Simulation summary

At the optB88-vdW//rev-vdW-DF2 level, the ALD surface step CH$_3$OH* + F* → CH$_3$O* + HF* on Ru(0001) with 11.8 nm⁻² of preadsorbed F (slab cell with a surface area of 1.02 nm²) (remark: the same calculation in rev-vdW-DF2 missed its lab check on clean surfaces' barriers; only an estimate, as no saddle converged) shows an E$_{TS}$ − E$_{IS}$, with the reactants adsorbed separately as the initial state of 0.98 eV. According to r2SCAN on HSE06 geometries, a Mg dopant on a Si site complexed with a S dopant on an O site in α-quartz SiO$_2$ in P3$_2$21 (charge +1, spin 1/2, about C1 symmetry, nucleus: O with 1 S at 1.59 Å and 1 Si at 1.72 Å, 1.59 Å from the atom with the most spin) (remark: this charge is never the stable one) has a ¹⁷O C$_Q$ of -10.2 MHz and a local spin population from Voronoi analysis of 0.134 electrons. According to PBEsol on HSE06 geometries, H at an interstitial site complexed with H at an interstitial site in zircon (ZrSiO$_4$) (charge +1, spin 1/2, about C1 symmetry, nucleus: H with 1 O at 0.99 Å, part of the defect, 2.91 Å from the atom with the most spin) (remark: this charge is never the stable one) has an A$_{iso}$(¹H) of 4.11 MHz, an electron–nuclear dipolar coupling A$_{dip}$ of ¹H (A∥ = A$_{iso}$ + 2A_dip) of 1.67 MHz and a local spin population from Voronoi analysis of 0.004 electrons. According to r2SCAN on HSE06 geometries, Ti on Al's site in wurtzite AlN in P63mc (charge 0, spin 1/2, about Cs symmetry, nucleus: Al with 4 N at 1.87 to 1.90 Å, 3.13 Å from the atom with the most spin, mean of 2 alike) (remark: the isotropic part lacks core polarization) has an isotropic hyperfine parameter a for ²⁷Al of 12.3 MHz and a b(²⁷Al) = (A$_∥$ − A$_{iso}$)/2 of 1.01 MHz. According to HISS, C at an interstitial site in monoclinic ZrO$_2$ (μ$_{tot}$(q = +3) = 1 μB, μ$_{tot}$(q = +2) = 0 μB, q = +2 in a metastable atomic configuration) (remark: one charge is never the lowest (negative U); the host also self-traps holes; such values missed their lab check) has a vertical emission energy for radiative capture of a hole by the defect in charge state +2 of 1.21 eV and a vertical hole photoionization energy of the defect in charge state +3 of 5.09 eV. At the HSE06-D3(BJ)//r2SCAN+rVV10 level, the ligand transfer F* + SiHCl(CH3)2 → Cl* + SiHF(CH3)2, which hands Cl to a top Ga atom (originally bonded to 5 F) on GaF$_3$ in the amorphous phase (1.39 nm² slab cell) (remark: not checked against measurements; one site of one small amorphous model) shows a lowest bound-state energy found, referenced to the separated reactants of -1.36 eV and a ΔE$_{rxn}$ from the most strongly bound state found to the separated products of 0.61 eV. According to one-shot HSE06 on r2SCAN+rVV10 orbitals and geometries, a vacuum-separated ZrO$_2$ ($\bar{1}$11) slab containing 6 cation layers and constructed from the monoclinic structure (space group P21/c) (both faces carrying 2 H$_2$O each, Y-doped (2 Y for Zr, 1 V_O) per 44 Å² cell, dopants just beneath the outermost cation layer) (remark: not checked against measurements) has a doping reaction energy (reactant: bixbyite Y$_2$O$_3$, by-product: monoclinic ZrO$_2$) of 0.472 eV per Y. According to DFT-HSE06, Na interstitial migration in cubic ZnS (path: the lowest for long-range travel, charge +1) (remark: not checked against measurements) has a barrier height for migration of 0.93 eV, a volume of migration, defined as +∂E$_m$/∂p of 8.7 Å3, a dE_m/dε for in-plane biaxial strain, (001) plane (ε > 0 in tension, min. over orientations) of -50 meV/%, a highest slope of migration energy vs. tensile biaxial strain in the (001) plane among hop orientations of -23 meV/%, a lower limit over orientations of the slope of hopping barrier versus tensile strain, uniaxial loading along [110] of -66 meV/% and a (∂E$_m$/∂ε)_max over orientations, uniaxial stress along [110], tension positive of 19 meV/%. At the r2SCAN+rVV10 level, the etch step (*N)Si(OH)3 + H2O(g) → *NH + Si(OH)4(g) (H2O breaking the last Si-N back bond, with a neighbouring group of the surface as the proton's relay; once the site has reacted with 2 H2O) on β-Si3N4(0001) with 6.0 NH2 and 6.0 NH per nm² (1.50 nm² cell) shows a dipole moment change Δμ$_z$ per cell (z pointing out of the surface, after minus before the step, any volatile product removed) of 0.29 e Å. According to LAK on r2SCAN geometries, an O atom (bonded to 3 In and 1 Ga; 2.87 Å from the defect) at an O vacancy (charge 0; the missing O was bonded to 4 In; nearest metals In at 1.8 Å, In at 2.1 Å, In at 2.4 Å, In at 2.6 Å and In at 3.8 Å) in a-InGaZnO (In:Ga:Zn = 3:1:1) (remark: such values missed their lab check; a learned potential made the glass) has an electric quadrupole coupling constant C_Q of the O-17 nucleus of -2.67 MHz. At the ωB97M-V//r2SCAN+rVV10 level, the reaction O-H* + Ga(NMe2)3 → O-Ga(NMe2)2* + HNMe2 (first ligand exchange) on hydroxylated monoclinic HfO2(-111), with 2.3 terminal OH and 2.3 bridging OH per nm² (1.31 nm² cell) (remark: r2SCAN+rVV10 missed its lab check on barriers; the reference surface relaxed to a lower form; the surface rearranged as it relaxed) shows a forward reaction barrier from the adsorbed state of 0.68 eV, a transition state energy with respect to the isolated reactants of -2.67 eV, a reverse activation barrier measured from the adsorbed final state of 1.13 eV and an energetic span of the reaction path, desorption included (largest rise from any state to a later one) of 0.87 eV. According to DD-r2SCAN, a native Al interstitial in α-Al$_2$O$_3$ (total spin moment of 0 μB in the +3 charge state and 1 μB in the +2 charge state) (remark: one charge is never the lowest (negative U); from an extrapolated curve; such barriers missed their lab check, and real ones can be far lower) has a classical activation energy for electron capture at charge +3, from the CC diagram of 0.12 eV, a Marcus barrier for electron capture in charge state +3 of 0.10 eV and a Marcus hole-capture barrier, q = +2 of 1.68 eV. According to G0W0@ωB97X-D3(BJ)//ωB97X-D3(BJ), gaseous RhOI (name: iodooxorhodium) (remark: not checked against measurements) has a binding energy of occupied level 13, counted from the highest, with levels of like energy grouped of 15.2 eV, a binding energy of occupied level 14, counted from the highest, with levels of like energy grouped of 15.6 eV, a binding energy of occupied level 15, counted from the highest, with levels of like energy grouped of 20.9 eV, a binding energy of occupied level 16, counted from the highest, with levels of like energy grouped of 28.4 eV and a binding energy of occupied level 17, counted from the highest, with levels of like energy grouped of 30.1 eV. At the r2SCAN+rVV10//rev-vdW-DF2 level, I on tetragonal WSi$_2$(112), Si-terminated and precovered with 4.0 N(CH$_3$)$_2$ fragments/nm² (slab cell with a surface area of 1.24 nm²) (remark: the same calculation in rev-vdW-DF2 missed its lab check on clean surfaces) shows an adsorption energy, with more negative values meaning stronger binding of -2.63 eV and a change in adsorbate binding energy from the clean surface (positive = weakened, negative = strengthened) of 0.21 eV. At the HSE06 ΔSCF level, an O atom (bonded to 3 Ga at 1.91 to 1.95 Å; 0.3 Å from the defect's centre; 1.4 Å into the GaN from the interface at the Ga face (0001) of GaN) at an N vacancy (charge -1; 1.3 Å into the GaN from the interface at the Ga face (0001) of GaN) in a stack of SiO2 on the polar faces of GaN (remark: atoms' shifts narrowly missed their lab check; one small model of the interface; atoms move off their sites; includes this model's interface dipole) shows a ΔE$_B$(O 1s) referenced to the average line position inside the a-SiO$_2$ layer without the defect of -1.09 eV. According to TASK on r2SCAN+rVV10 geometries, Mo-site-doped 2H-MoTe$_2$ (P63/mmc) with an atomic ratio Ta/(Mo + Ta) of 2% (2.6×10²⁰ cm⁻³) (ordered uncharged dopants in a bulk layered crystal, r2SCAN+rVV10-optimized lattice of the undoped material, spin-orbit effects ignored) (remark: the same calculation in HSE06 missed its lab check) has a calculated ΔE$_g$ on doping (host-like band edges) of -0.022 eV.